At the r²SCAN level, TiGaAl2 (I4/mmm) shows an absolute value of eQV_zz/h at the gallium nucleus of 41.3 MHz, a frequency of the uppermost Ga NQR line of 20.6 MHz, a principal component of the electric field gradient at the aluminum site of -0.44 ×10²¹ V/m², a η of the EFG at Al of 0.00, an absolute value of eQV_zz/h at the aluminum nucleus of 1.56 MHz and a frequency of the uppermost Al NQR line of 0.468 MHz.

According to r²SCAN, AlZn₅Sc₆ (Cmmm) has an elastic constant C44 of 78.8 GPa, an elastic constant C55 of 80.1 GPa and an elastic constant C66 of 25.9 GPa.

According to r²SCAN, DyFe2Ge2 (I4/mmm) has a Re εr at 633 nm wavelength of -0.82 and an optical dielectric constant (imaginary part, 633 nm) of 16.

According to r²SCAN+rVV10, Y₂C electride (R3̄m) has a R at λ = 450 nm of 28 %, a R at λ = 550 nm of 35 %, a R at λ = 633 nm of 39 % and a R at λ = 650 nm of 40 %.